DFT results

PET-MAD-S 1.6 (machine-learned potential) predicts that InScAl6N8 (P3m1) has an elastic constant C44 of 59.25 GPa, a Hill-averaged Poisson ratio of 0.294, a polycrystalline longitudinal sound velocity of 8.585 km s⁻¹, a polycrystalline transverse sound velocity of 4.635 km s⁻¹ and an elastic Debye temperature θD of 682.2 K.
r²SCAN+SOC predicts that orthorhombic Ru2Ge (No. 71) has a theoretical bandgap of 0.0 eV.
LDA gives rhombohedral Hg4SSe2Te (No. 160) a volume of 28 Å³ per atom.
HSE06 predicts that rhombohedral Al5P3Sb2 (No. 160) has a CBM effective mass of 0.35 m_e.
r2SCAN gives CuIn2AsSe2 (I-4m2) (+3% biaxial strain in the (001) plane) an a-axis lattice constant of 4.338 Å, a cell length c of 16.84 Å, a theoretical density of 5.515 g/cm3, a mean distance to the closest neighbouring atom of 2.551 Å, a shortest In nearest-neighbour distance of 2.640 Å and a longest In bond length in the first coordination shell of 2.659 Å.
SG4 predicts that monoclinic PbN3Cl (No. 11) has an average high-frequency dielectric constant of 5.281 and an isotropically averaged refractive index n(λ → ∞) of 2.298.
HISS+SOC gives cubic ZrNb3C4 (No. 221) a volume of 11 Å³ per atom.
PBEsol gives trigonal ScAl5N6 (No. 156) (remark: doubtful) a mh* (harmonic average over directions) of 1.403 m_e.
PBEsol gives tetragonal CoNi8 (No. 139) a volume of 10 Å³ per atom.
r2SCAN predicts that rhombohedral AlGaN2 (No. 160) (remark: without LO-TO splitting) has a highest-frequency Γ mode without LO–TO splitting of 801 cm⁻¹.
HSE06 predicts that tetragonal Sn2TiO4 (No. 135) has a volume of 15 Å³ per atom.
r2SCAN predicts that orthorhombic WRu4Al3 (No. 47) has a density of states N(E) averaged over approximately EF ± 0.2 eV of 0.391 states/eV per atom.
PBEsol predicts that triclinic LiCuGa2SeS3 (No. 1) has a volume of 20 Å³ per atom.
r²SCAN+D3(BJ) gives trigonal SiP (No. 164) (-1% isotropic strain within the (0001) plane) a minimum optical phonon frequency ω_min at the Γ point (imaginary modes negative) of 115.3 cm⁻¹, a mean phonon thermal conductivity κph at a temperature of 300 K of 83.04 W/m·K, a lattice thermal conductivity κ⊥ (normal to c) at 300 K of 122.0 W/m·K, a c-axis lattice thermal conductivity at 300 K of 5.210 W/m·K and an isotopically pure lattice thermal conductivity κ_pure at 300 K, averaged over x, y and z of 85.39 W/m·K.
r²SCAN+D3(BJ) predicts that trigonal InB2N2P (No. 156) has a theoretical density of 4.400 g/cm3, a mean distance to the closest neighbouring atom of 1.878 Å, an a-axis lattice constant of 2.695 Å, a cell length c of 23.45 Å and an average first-shell bond length around the In site of 2.390 Å.
HSE06 predicts that triclinic BaAg2SnS3Se (No. 1) has a theoretical bandgap of 1.3 eV.
PBEsol gives Mg2ZnCdPt2O8 (Imm2) (-0.5% uniaxial strain along [010]) (remark: without LO-TO splitting) a highest-frequency Γ mode without LO–TO splitting of 671 cm⁻¹.
PBEsol predicts that orthorhombic CaLaZnIn (No. 44) has a density of states N(E) averaged over approximately EF ± 0.4 eV of 0.609 states/eV per atom.
PBEsol gives rhombohedral CoNi3 (No. 166) (+1.6% isotropic strain within the (0001) plane) a minimum optical phonon frequency ω_min at the Γ point (imaginary modes negative) of 112.3 cm⁻¹.
rVV10 predicts that trigonal ZrPt2S3Se3 (No. 156) has a minimum optical phonon frequency ω_min at the Γ point (imaginary modes negative) of 27.24 cm⁻¹.
HSE06 predicts that monoclinic Ge2C3 (No. 12) (constrained to the Si2C3 lattice) has a theoretical direct gap Eg,dir of 1.540 eV.
r2SCAN gives beta-Mg2Si (+1.5% isotropic strain within the (110) plane) a strain energy per atom of 4.045 meV atom⁻¹ and a ⟨σ∥⟩ (tension positive) of 1.980 GPa.
PBEsol gives triclinic KScGeBr3Cl3 (No. 1) a theoretical bandgap of 2.8 eV.
r2SCAN predicts that ScRhPdCu (Pmmm) has a formation energy per atom of -0.7 eV atom⁻¹.
rVV10 gives HfSnSe2Te2 (C2/m) an a-axis lattice constant of 14.46 Å, a b-axis length of 3.930 Å, a cell length c of 7.309 Å, a theoretical density of 6.558 g/cm3, a mean distance to the closest neighbouring atom of 2.840 Å and an angle β between the conventional lattice vectors a and c of 120.0 degrees.
MACE-MPA-0 (machine-learned potential) predicts that hexagonal TiNiSi (No. 189) has an elastic constant C44 of 125.0 GPa, a Hill-averaged Poisson ratio of 0.296, a polycrystalline longitudinal sound velocity of 6.904 km s⁻¹, a polycrystalline transverse sound velocity of 3.713 km s⁻¹ and an elastic Debye temperature θD of 522.5 K.
HSE06 predicts that Nb3TiC4 (Cmmm) has a minimum optical phonon frequency ω_min at the Γ point (imaginary modes negative) of 142.0 cm⁻¹.
BEEF-vdW gives tetragonal W2S (No. 129) a volume of 17 Å³ per atom.
WC predicts that rhombohedral Na2ScInCl6 (No. 146) has a theoretical direct gap Eg,dir of 2.803 eV.
HSE12s predicts that tetragonal LiAu2SbS4 (No. 82) has a CBM effective mass of 0.19 m_e.
DD-RSH-CAM predicts that monoclinic SnTeS4 (No. 10) has a theoretical direct gap Eg,dir of 1.766 eV.
r2SCAN gives CdB2 (P6/mmm) an a-axis lattice constant of 3.139 Å, a cell length c of 3.890 Å, a theoretical density of 6.704 g/cm3, a mean distance to the closest neighbouring atom of 2.094 Å and a mean bond length at the Cd site for 12-fold coordination of 2.658 Å.